DFT results

| Crystal | Space group | System | Method | Remark | Result |
|---|---|---|---|---|---|
| LiIrTe$_{2}$ | P$\bar{3}$m1 | - | SevenNet-l3i5 (machine-learned potential) | - | formation enthalpy -0.5 eV per atom |
| Hg$_{4}$SSe$_{3}$ | Cm | - | PBEsol | - | formation enthalpy -0.2 eV per atom |
| Fr$_{2}$Na$_{3}$ICl$_{4}$ | Cm | - | r2SCAN | - | average electron effective mass 0.37 m0 |
| Mg$_{2}$CdZn$_{2}$O$_{5}$ | R3m | - | HSE06 | - | average electron effective mass 0.32 m0 |
| Ba$_{2}$AgMg | Amm2 | - | SevenNet-l3i5 (machine-learned potential) | - | frequency of the lowest Γ-point optical mode (negative values denote imaginary frequencies) 40.43 cm⁻¹ |
| calcium hafnate | R3c | - | DD-RSH-CAM | - | computed smallest direct gap 7.925 eV |
| B4As3P | P-43m | - | r2SCAN | - | computed energy band gap 1.4 eV |
| MoV$_{2}$S$_{6}$ | R$\bar{3}$ | - | rVV10 | - | volume 18 A^3/atom |
| SrAuIn$_{2}$Ge | I4mm | uniaxial strain ε = +1% along [110] | rVV10 | - | volume 26 A^3/atom |
| HfZrTi$_{2}$N$_{4}$ | Pmm2 | - | r2SCAN | - | electron-phonon interaction constant lambda 0.403; electron MFP at 300 K 7.519 nm |
| Y$_{2}$AlInCl$_{8}$ | P$\bar{1}$ | - | r2SCAN+rVV10 | without LO-TO splitting | highest Γ-point phonon frequency 267 cm⁻¹ |
| Cd$_{2}$Hg$_{2}$S$_{3}$Se | Amm2 | - | Stillinger-Weber (force field) | - | K$_{0}$ 61 GPa |
| CuLi | Pm$\bar{3}$m | lattice parameters set to PdLi values | MS2 | - | electronic density of states near the Fermi level (within about 0.2 eV) 0.302 states/eV per atom; Fermi velocity averaged over the Fermi surface 9.243 10⁵ m/s |
| Cr$_{3}$Cu$_{2}$ | I4/mmm | P = 4 GPa | r2SCAN | doubtful | volume 12 A^3/atom |
| Sr$_{2}$CuAgAl$_{4}$Si$_{2}$ | C2 | - | PET-OMat-S (machine-learned potential) | - | Voigt–Reuss–Hill shear modulus 41.08 GPa; isotropic Young's modulus in the Voigt–Reuss–Hill (VRH) scheme 101.4 GPa; maximum phonon frequency at Γ (simulation cell) 362.0 cm⁻¹; mixing enthalpy with respect to Imm2 SrAgAl$_{2}$Si and Imm2 SrCuAl$_{2}$Si -2.027 meV per atom; ν$_{VRH}$ 0.235; polycrystalline longitudinal sound velocity 5.320 km s⁻¹ |
| TiIrCu | I4mm | - | PBEsol | - | volume 14 A^3/atom |
| In$_{3}$Al$_{3}$N$_{2}$As$_{4}$ | P3m1 | - | MACE-MPA-0 (machine-learned potential) | - | Voigt–Reuss–Hill shear modulus 28.14 GPa; isotropic Young's modulus in the Voigt–Reuss–Hill (VRH) scheme 75.14 GPa; elastic stiffness c11 116.7 GPa; elastic stiffness c12 54.89 GPa; elastic stiffness c13 50.68 GPa; elastic stiffness c33 137.9 GPa |
| Nb$_{5}$Fe | P4/mmm | +1.6% biaxial strain parallel to (001), zero out-of-plane strain | PBEsol | - | frequency of the lowest Γ-point optical mode (negative values denote imaginary frequencies) 59.85 cm⁻¹ |
| Be5STe4 | Imm2 | - | HSE12s | - | volume 21 A^3/atom |
| RbSbO2 | C2/c | - | SevenNet-0 (machine-learned potential) | - | formation enthalpy -1.6 eV per atom |
| CaMnRhP$_{2}$ | I$\bar{4}$m2 | - | PBEsol | - | frequency of the lowest Γ-point optical mode (negative values denote imaginary frequencies) 182.5 cm⁻¹ |
| Sc$_{2}$Cd$_{2}$C | R$\bar{3}$m | - | PET-OMat-S (machine-learned potential) | - | formation enthalpy -0.4 eV per atom |
| Sc$_{2}$SeTe | R3m | - | TPSS | - | formation enthalpy -1.4 eV per atom |
| Sc$_{4}$Se$_{3}$SCl$_{4}$ | Fmm2 | -1% biaxial strain parallel to (001) | SevenNet-l3i5+D3(BJ) (machine-learned potential) | - | volume 23 A^3/atom |